Simulation summary

We ran rev-vdW-DF2 on the fragmentation of adsorbed CH$_2$NH into CH$_2$ and NH adspecies on Si-terminated Mo$_5$Si$_3$(110) (remark: this method missed its lab check; a much lower path may exist) and found that its activation energy from the adsorbed reactant is 1.68 eV and its energy of the activated complex relative to the reactant in the gas phase is -0.59 eV.
When the reaction Al(CH3CH(CH3)O)Cl2* → AlCl2* + CH3CH(CH3)O* on Al-terminated Al3Ti(110) is calculated with optB88-vdW//rev-vdW-DF2 (remark: this method puts whole depositions too far uphill), the reaction energy E$_{rxn}$, non-interacting separate adsorbates is 0.55 eV.
When the surface reaction CH$_3$CHOH_ads → CH$_2$CHOH_ads + H_ads on single-crystal Co(0001) is calculated with optB88-vdW//rev-vdW-DF2 (remark: the same calculation in rev-vdW-DF2 missed its lab check), the activation energy from the adsorbed reactant is 0.46 eV.
We ran RPBE on Zr at the Σ17 (530)[001] symmetric tilt grain boundary in bcc Mo (one solute atom per 0.87 nm²) (remark: the same calculation in r2SCAN missed its lab check) and found that its min E$_{seg}$ vs. substitutional solute in bulk Mo (E$_{seg}$ < 0: segregation favored) is -0.64 eV.
When the gas-phase dissociative electron attachment e⁻ + ZrCpCl → ZrCl + Cp⁻ is calculated with r2SCAN-D4//ωB97X-D3(BJ) (remark: not checked against measurements; a ground state's spin is unsure), the E$_{th}$ (thermochemical, 0 K) is 3.06 eV.
When a surface Ru atom (bonded to 9 Ru, and to 2 C of the adsorbate; 0.1 Å above the adsorbate-free surface's top heavy atom; one of 2 alike) beside intact adsorbed thiophene on bare Ru(0001) (coverage 0.99 per nm²) is calculated with r2SCAN+rVV10 (remark: at best metastable, as a reacted form is lower), the shortest Ru-Ru bond distance is 2.67 Å, the maximum Ru–Ru bond length is 2.75 Å, the shortest Ru–C bond length to the adsorbate is 2.14 Å and the length of the longest ruthenium–carbon bond to the adsorbed species is 2.26 Å.
When the reaction CF2O* → CFO* + F* on Rh(111) is calculated with r2SCAN+rVV10//rev-vdW-DF2 (remark: not checked against measurements; the slab's lower magnetic state isn't used), the reaction energy E$_{rxn}$, non-interacting separate adsorbates is -0.60 eV.
We ran rev-vdW-DF2 on solid Fe(C5Me5)2 (molecular crystal, space group Cmce, 2 formula units per primitive cell) (remark: this method missed its lab check on differences between like compounds; this functional's sublimation energies depend on the pseudopotentials) and found that its magnitude of the static lattice energy (vibrations neglected) is 114.9 kJ/mol, its latent heat of sublimation at 298 K is 110.9 kJ/mol, its rigid-molecule static sublimation energy (in-crystal molecular geometry) is 118.0 kJ/mol and its molecular relaxation energy (gas-phase minimum minus isolated molecule at its crystal geometry) is -3.1 kJ/mol.
We ran r2SCAN+rVV10 on a parallel bilayer of Bi2Se3 on InSe in AbbA AbCaB stacking (stacking sequence read from the bottom up, capital letters denote anions, lattice-matched by strain) (remark: not checked against measurements) and found that its energy relative to AbbA BcAbC stacking is 95.12 meV per unit cell, its interlayer distance between facing atomic planes is 3.787 Å and its potential step (top vacuum minus bottom vacuum) is -26.6 mV.
We ran r2SCAN+rVV10 on wurtzite GaN with Mg on 12.5% of the cation sites and Hf on 12.5% of the cation sites (stress-free, one quasi-random Ga36Mg6Hf6N48 cell) (remark: not checked against measurements) and found that its longitudinal wave velocity along the c axis at constant electric displacement is 6.82 km/s.
When F_S in free-standing monolayer 1T-PtS$_2$ is calculated with HSE06 hybrid DFT (remark: a hybrid suits the metal reservoir poorly; a lower bound, as the guest's own compounds aren't counted; not checked against measurements), the formation energy of the neutral defect under Pt-rich conditions, with μ_F referenced to F$_2$ gas is -1.27 eV and the formation energy of the neutral defect under S-rich conditions, with μ_F referenced to F$_2$ gas is -0.55 eV.
When (1,3-cyclohexadiene)(p-cymene)ruthenium adsorbed on H/Si(100)-(2×1) at one H per dimer atom (slab cell with a surface area of 1.18 nm²) is calculated with transition-state theory on r2SCAN+rVV10 (remark: not checked against measurements; crowded by its periodic images), the k$_B$ T² d ln k$_{des}$/dT for molecular desorption at 250 °C is 0.65 eV, the log10 of the desorption prefactor of the molecularly adsorbed species in s⁻¹ at 250 °C is 18.3, the log10 of the molecular desorption rate constant in s⁻¹ at 150 °C is 10.5, the log10 of the molecular desorption rate constant in s⁻¹ at 250 °C is 12.0 and the log10 of the molecular desorption rate constant in s⁻¹ at 350 °C is 13.0.
When an isolated pair of neutral Si and In atoms (lowest electronic state found, classical scattering by the repulsive part of the potential, by centre-of-mass energy) is calculated with scalar-relativistic r2SCAN (remark: not checked against measurements), the MTCS at 100 eV is 3.82 Å², the MTCS at 300 eV is 2.34 Å², the MTCS at 1000 eV is 1.21 Å² and the MTCS at 3000 eV is 0.576 Å².
We ran HSE06 on r2SCAN geometries on an O atom (bonded to 2 In and 2 Zn; 3.50 Å from the defect) at an O vacancy (charge +2; the missing O was bonded to 2 In and 1 Zn; nearest metals Zn at 2.0 Å, In at 2.4 Å, In at 2.6 Å, In at 3.1 Å and Zn at 3.1 Å) in amorphous 4:2:3 indium-gallium-zinc oxide (remark: such values missed their lab check; a learned potential made the glass) and found that its oxygen-17 quadrupolar coupling C_Q is 2.35 MHz.
We ran DFT (PBEsol) on C on S's site next to Ti on Mo's site in 2H-MoS2 in P63/mmc (2H polytype, at the measured lattice, charge -1, Cs symmetry, local vibrational mode: the 3rd highest of 3) (remark: may lie within the host's longitudinal optical band) and found that its mode frequency (harmonic) is 499 cm⁻¹.
When an O atom (bonded to 3 Hf at 2.04 to 2.11 Å; 2.5 Å from the defect's centre; 4.0 Å into the monoclinic HfO2(010) from the electrode's outer plane) at F on O's site (1.6 Å into the monoclinic HfO2(010) from the electrode's outer plane) in a stack of metal-insulator-metal stack of monoclinic (010) HfO$_2$ with (001) TiN electrodes and an additional oxygen dose of 7.5 × 10¹⁴ atoms/cm² is calculated with r2SCAN ΔSCF (remark: atoms' shifts narrowly missed their lab check; one small model of the interface; the shift's zero is unsure by a few tenths of an eV), the BE(O 1s) − mean BE(O 1s in defect-free monoclinic HfO$_2$(010), 3–5.5 Å from the metal) is 0.07 eV.
We ran PBEsol ΔSCF on HSE06 geometries on a Si atom (bonded to 1 H at 1.47 Å, 1 O at 1.62 Å and 2 N at 1.74 to 1.78 Å; 1.9 Å into the amorphous Si4O5N2 from the interface) in a stack of Si$_4$O$_5$N$_2$/Si(001) interface (remark: atoms' shifts narrowly missed their lab check; one small model of the interface; the frozen core made Si's shifts 12% too large in test molecules; includes this model's interface dipole) and found that its Si 2p core-level shift with respect to the mean binding energy in the silicon interior is 2.48 eV, its initial-state contribution to the Si 2p core-level shift relative to the mean line inside the Si is 0.93 eV and its electronic relaxation contribution to the Si 2p BE shift from the average over interior atoms of the silicon layer is 1.55 eV.
We ran LAK on r2SCAN geometries on a Ga atom (neighbours O at 1.80, 1.82, 1.83 and 1.88 Å; nearest metal Ga at 2.90 Å; 2.25 Å from the defect) at interstitial H (charge +1; as a hydroxyl; nearest metals Ga at 2.2 Å, Zn at 2.4 Å, Zn at 2.5 Å, Zn at 2.6 Å and Ga at 2.7 Å) in amorphous GaZnO_x (Ga/Zn = 1/1) (remark: such values missed their lab check; a learned potential made the glass) and found that its nuclear quadrupole coupling constant C_Q of ⁷¹Ga is -13.0 MHz and its asymmetry η$_Q$ of the quadrupole coupling tensor is 0.52.
When the gas-phase dissociation AlF3(C2H4)⁻ (rearranged) → AlF2(C2H4) + F⁻ is calculated with ωB97M-V//ωB97X-D3(BJ) (remark: not checked against measurements), the energy of dissociation at 0 K is 4.25 eV.
We ran ωB97M-V//ωB97X-D3(BJ) on electron-impact ion-pair formation from gas-phase CCl$_2$BrI giving CClBrI⁺ and Cl⁻ (remark: not checked against measurements) and found that its E$_{th}$ (thermochemical, 0 K) is 7.05 eV.
When Hg on Si's site in α-quartz SiO2 in P3221 (net spin 1 μB at charge -1 and 0 μB at charge -2, in a metastable form at charge -2) is calculated with DD-r2SCAN (remark: such values missed their lab check), the vertical emission energy for recombination of a conduction band electron with the defect in charge state -1 is 3.51 eV, the vertical electron photoionization energy of the defect in charge state -2 is 6.19 eV, the classical (Franck-Condon) emission energy for radiative hole capture at charge -2 is 4.39 eV and the E$_{abs}$ for hole photoemission to the valence band from q = -1 (vertical) is 7.07 eV.
When a shorted capacitor of wurtzite AlN (0001) between O-ended RuO2(100) electrodes (8 cation planes thick, rutile RuO2 strained to fit the film, single domain, planes counted from the interface that the polarization points away from) is calculated with r2SCAN+rVV10 (remark: not checked against measurements; an electrode reconstructed; an interface reacted), the average atoms-in-molecules (AIM) charge per cation in cation layer 7 is 2.40 e and the average atoms-in-molecules (AIM) charge per cation in cation layer 8 is 2.39 e.
When Cl_O in amorphous In-Ga-Zn-O (In:Ga:Zn = 3:1:1) (original O-site coordination: 1 Ga + 2 In at 1.83, 2.07 and 2.20 Å, respectively) is calculated with DD-PBE0 (remark: a learned potential made the glass; not checked against measurements; one site in one model; includes a lasting rearrangement of the glass), the (+1/−1) defect level below the bottom of the conduction band is -0.62 eV.
When the initial uptake of MoO2Cl2 after the inhibitor (dimethylamino)trimethylsilane (100 Pa; a layer with a one-molecule gap in each cell wherever it stays) on bare Mo(110) versus amorphous Si2N2O with 1.7 NH2, 3.4 OH and 3.4 NH per nm² (precursor partial pressure 10 Pa) is calculated with transition-state theory on optB88-vdW//r2SCAN+rVV10 (no better than guessing on published processes) (remark: r2SCAN+rVV10 missed its lab check on sticking probabilities; first steps on ideal surfaces, not a film's selectivity; one patch of a glass that a learned potential made; the slab has a lower form; this approach missed its lab check on selectivity; uptake on Mo(110) may be too high), the lg of the substrate-to-substrate uptake rate ratio, Mo(110) divided by Si$_2$N$_2$O, T = 250 °C is 0.1, the lg of the substrate-to-substrate uptake rate ratio, Mo(110) divided by Si$_2$N$_2$O, T = 400 °C is 0.9 and the lg of the substrate-to-substrate uptake rate ratio, Mo(110) divided by Si$_2$N$_2$O, T = 550 °C is 1.7.
When Co migration by the interstitial mechanism in Ta in P42/mnm is calculated with r2SCAN meta-GGA, the net atomic charge of Co from Bader analysis, lowest-energy state is -1.48 e, the m_Co, lowest-energy state is 0.0 μB, the defect relaxation volume in the ground state is 11.9 Å3 and the shortest Co-Ta distance in the lowest-energy state is 2.20 Å.
When the gas-phase dissociation RhH(PF3)3 → Rh(PF3)3 + H is calculated with PBE0-D3(BJ)//ωB97X-D3(BJ) (remark: not checked against measurements), the BDE at 0 K is 3.06 eV.
When an O atom (bonded to 2 Ga and 1 Zn; 2.82 Å from the defect) at interstitial H (charge +1; as a hydroxyl; nearest metals Ga at 2.3 Å, Ga at 2.6 Å, In at 2.7 Å, Ga at 2.9 Å and Ga at 3.1 Å) in amorphous InGaZnO4 of low density (4.75 g/cm³) is calculated with HSE06 on r2SCAN geometries (remark: such values missed their lab check; a learned potential made the glass; includes a lasting rearrangement of the glass), the oxygen-17 quadrupolar coupling C_Q is 6.16 MHz.
When HCl on the (111) surface of nickel is calculated with rev-vdW-DF2 (remark: this method missed its lab check on binding energies), the harmonic ΔG$_{ads}$ at 200 °C, 10 Pa is 0.68 eV, the harmonic ΔG$_{ads}$ at 300 °C, 10 Pa is 0.86 eV and the harmonic ΔG$_{ads}$ at 400 °C, 10 Pa is 1.03 eV.
When the reaction Ge-S + H2O → Ge-OH + H-S of one molecule with one Ge-S bond in amorphous GeS2 (lowest found in a search over such bonds) is calculated with rev-vdW-DF2 on r2SCAN+rVV10 geometries (remark: the same calculation in r2SCAN+rVV10 missed its lab check on reaction energies; a learned potential made the glass; the attacked bond doesn't fully break), the overall reaction energy from the free gas molecule and guest-free glass to the product (negative if downhill) is -0.66 eV.
When atomic Br adsorbed on Si-terminated ZrSi2(021) (axes c < a < b) is calculated with RPBE//rev-vdW-DF2 (remark: the same calculation in rev-vdW-DF2 missed its lab check), the adsorption energy, with more negative values meaning stronger binding is -2.93 eV and the energy of formation from HBr(g) and H$_2$(g) is -1.34 eV.
We ran harmonic transition-state theory on RPBE//rev-vdW-DF2 on the ALD surface step Ni(CH$_3$CH(CH$_3$)NC(CH$_3$)NC(CH$_3$)CH$_3$)* → Ni* + CH$_3$CH(CH$_3$)NC(CH$_3$)NC(CH$_3$)CH$_3$* on the Al/Ni-terminated NiAl(110) slab and found that its log10 of the forward rate constant in s⁻¹ at 200 °C is 4.5, its log10 of the forward rate constant in s⁻¹ at 300 °C is 6.0, its log10 of the forward rate constant in s⁻¹ at 400 °C is 7.0 and its log10(k$_{rev}$/s⁻¹) at 300 °C, per site at unit coverages is 8.4.
We ran ωB97X-D3(BJ) on the gas-phase reaction HfCpCl3 + Si(OH)2(OSiH3)2 → Hf(OSi(OH)(OSiH3)2)CpCl2 + HCl (second reactant: a molecular model of a geminal silanol; surface modeled: silica) and found that its entropy change of the reaction at 298 K and 1 bar is -56.0 J/(mol K) and its ΔZPE_rxn is -9.4 kJ/mol.